{"compound": "MnFeSe2 (manganese iron selenide)", "space_group": "P-4m2, no. 115", "system": "2D sheet, number of layers: 4", "method": "rev-vdW-DF2", "work function [eV]": 4.6}
{"compound": "CaCd3 intermetallic", "system": "slab model of the (111) surface, ~13 Å thick, outermost Ca replaced by Y", "method": "WC", "remark": "doubtful", "density of states within about 0.2 eV of the Fermi level [states/eV per atom]": 0.629}
{"compound": "Y4CdAs4S", "space_group": "R3m, no. 160", "method": "DFT (PBE)", "lattice constant a [Å]": 4.520, "lattice constant c [Å]": 55.30, "density [g/cm³]": 4.072, "mean distance to the nearest neighbour [Å]": 2.718, "shortest distance between two atoms [Å]": 2.615}
{"compound": "BaGe5", "space_group": "Imma", "system": "(110) surface, 4.2 Å film", "method": "rSCAN", "work function [eV]": 4.2}
{"compound": "MgHf2N3I", "space_group": "P4/mmm, no. 123", "method": "PET-OMat-S (machine-learned potential)", "energy of formation [eV per atom]": -1.3}
{"compound": "HfSn2S5Se", "space_group": "Cm, no. 8", "method": "MACE-MPA-0 (machine-learned potential)", "remark": "doubtful: it includes the strain energy of another functional's geometry", "energy of formation [eV per atom]": -0.7}
{"compound": "Cu2GaAlO4 (copper gallium aluminum oxide)", "space_group": "P-3m1, no. 164", "system": "(11-20)-oriented surface, thickness t = 7.4 Å", "method": "revPBE+D3(BJ)", "remark": "doubtful: it includes the strain energy of another functional's geometry", "surface energy [J/m²]": 1.6}
{"compound": "MgCdO2 (magnesium cadmium oxide)", "space_group": "P4/mmm, no. 123", "method": "PW91", "calculated band gap [eV]": 0.4}
{"compound": "InGaSSe", "space_group": "R3m, no. 160", "system": "2D sheet, 1-layer", "method": "r2SCAN+D3(BJ)", "remark": "doubtful", "hole mass (harmonic mean over directions) [m_e]": 3.643}
{"compound": "HfSnSe4 (hafnium tin selenide)", "space_group": "C2/m, no. 12", "system": "2D sheet, number of layers: 2", "method": "DFT-LDA", "work function [eV]": 6.1}
{"compound": "orthorhombic tridymite (silica)", "space_group": "C2221, no. 20", "system": "(110)-oriented surface, thickness t = 4.4 Å", "method": "HSE06@PBE", "electron affinity [eV]": 2.4, "measured": "SiO2 (phase not stated): electron affinity = 0.9 eV"}
{"compound": "WMoSi4 (tungsten molybdenum silicide)", "system": "slab model of the (010) surface, t_film ≈ 8 Å, surface ∥ parent {001}_tet, Al replacing the outermost Si", "method": "DFT (PBE)", "work function [eV]": 3.3}
{"compound": "cesium hexafluoroarsenate", "space_group": "R-3, no. 148", "system": "(11-20)-oriented surface, thickness t = 3.7 Å", "method": "r2SCAN meta-GGA", "ionization potential [eV]": 9.5}
{"compound": "WMoTe4 (tungsten molybdenum telluride)", "space_group": "Pmmn, no. 59", "method": "HSE06@PBE", "calculated band gap [eV]": 1.1}
{"compound": "GaAlN2 (gallium aluminum nitride)", "system": "slab model of the (11-20) surface, ~8 Å thick, outermost Ga replaced by B", "method": "DFT (PBE)", "calculated band gap [eV]": 2.1}
{"compound": "CrB-type CaSi", "space_group": "Cmcm", "system": "(001) surface, 5.8 Å film", "method": "DFT (PBEsol)", "density of states within about 0.2 eV of the Fermi level [states/eV per atom]": 1.095}
{"compound": "CsRbPt3S4 (cesium rubidium platinum sulfide)", "space_group": "Fmm2, no. 42", "system": "(110)-oriented surface, thickness t = 8.3 Å", "method": "DFT (PBEsol)", "mean distance to the nearest neighbour [Å]": 2.542, "distance between the film's outermost nuclei [Å]": 6.855, "shortest distance between two atoms [Å]": 2.254}
{"compound": "trigonal tellurium", "system": "(0001)-oriented surface, thickness t = 9.9 Å", "method": "HSE06 hybrid DFT", "work function [eV]": 4.7, "measured": "Te (P3121): work function = 4.73 eV (thermal work function)"}
{"compound": "germanium nitride", "system": "slab model of the (0001) surface, ~8 Å thick, outermost N replaced by Sb", "method": "DFT (PBE)", "ionization potential [eV]": 5.1}
{"compound": "CoNiSi4", "space_group": "P4/mmm", "method": "DFT (PBEsol)", "lattice constant a [Å]": 3.780, "lattice constant c [Å]": 5.312, "density [g/cm³]": 5.032, "mean distance to the nearest neighbour [Å]": 2.302, "mean distance from Ni to its 8 nearest neighbours [Å]": 2.322}
{"compound": "Si6CGe5", "space_group": "P3m1, no. 156", "system": "neutral point defect V_Ge (site 4 of 5), simulation box of 36 atoms", "method": "GFN1-xTB (tight binding)", "density of states within about 0.4 eV of the Fermi level [states/eV per atom]": 0.284}
{"compound": "MgZnSe2 (magnesium zinc selenide)", "space_group": "P3m1, no. 156", "system": "(11-20)-oriented surface, thickness t = 8.2 Å", "method": "DFT (PBEsol)", "surface energy [J/m²]": 0.4}
{"compound": "Y3In2N5 (yttrium indium nitride)", "space_group": "R-3m, no. 166", "system": "point defect Cd_In, 1 of 6 replaced", "method": "DFT (PBE)", "calculated widest gap near the Fermi level [eV]": 1.611, "calculated gap between filled and empty levels [eV]": 0.000}
{"compound": "K6Au2Si3Ge5", "space_group": "Pm", "method": "r2SCAN meta-GGA", "mean distance from Ge to its 4 nearest neighbours [Å]": 2.584, "mean distance from Si to its 4 nearest neighbours [Å]": 2.510}
{"compound": "In3GaS6 (indium gallium sulfide)", "space_group": "R3, no. 146", "method": "DFT (PBE)", "volume [Å³ per atom]": 22}
{"compound": "CdI2-type iron(II) bromide", "system": "2D sheet, 1-layer", "method": "r2SCAN meta-GGA", "net moment [μB per atom]": 1.3}
{"compound": "ScVAlAs", "space_group": "Pmn21", "system": "(100) surface, 7.5 Å film", "method": "BLYP", "remark": "doubtful: it includes the strain energy of another functional's geometry", "surface energy [J/m²]": 0.8}
{"compound": "RuPdGe2 (ruthenium palladium germanide)", "space_group": "Pmn21, no. 31", "system": "(010)-oriented surface, thickness t = 5.8 Å", "method": "r2SCAN meta-GGA", "work function [eV]": 4.9}
{"compound": "Be4Te3Se", "space_group": "P-43m, no. 215", "method": "GFN1-xTB (tight binding)", "volume [Å³ per atom]": 20}
{"compound": "Sc3AlN4 (scandium aluminum nitride)", "space_group": "C2/m, no. 12", "system": "neutral point defect V_Sc (site 1 of 2), simulation box of 32 atoms", "method": "DFT (PBE)", "mean outward shift of the defect site's first shell of neighbours [Å]": 0.117, "largest shift of a host atom [Å]": 0.134}
{"compound": "Sb4Se3Te3", "space_group": "P-1", "system": "neutral H interstitial, 30-atom cell, from the pure elements", "method": "PBE+D3(BJ)", "remark": "doubtful", "defect formation energy [eV]": 1.0}
{"compound": "HfSiC2", "space_group": "P3m1, no. 156", "system": "point defect Ga_Si (site 3 of 3), 1 of 9 replaced", "method": "DFT (PBE)", "remark": "doubtful", "net spin moment of the cell [μB]": 0.414, "largest spin moment on one atom [μB]": 0.020}